DFT results

| crystal | symmetry | method | remark | energy of formation [eV per atom] |
|---|---|---|---|---|
| Pt2Cu2Te3S | I4/mmm | PBE | doubtful: it includes the strain energy of another functional's geometry | 0.00 |
| GaAlNAs | P3m1 | PET-OMat-S (machine-learned potential) | - | -0.34 |
| ordered In0.375Al0.625As | Amm2 | LDA | - | -0.36 |
| Mn8Ru4Si3Ge | P-43m | vdW-DF | doubtful: it includes the strain energy of another functional's geometry | -0.19 |
| Ti2TaNbV2N6 | C2 | rSCAN | doubtful: it includes the strain energy of another functional's geometry | -1.41 |
| GaAl7As4Sb4 | Cm | PBE | doubtful: it includes the strain energy of another functional's geometry | -0.28 |
| Ge2Sb2Se2Te3 | Cm | SevenNet-0 (machine-learned potential) | - | -0.15 |
| NaLiTiCoO4 | Cm | PBE | - | -2.04 |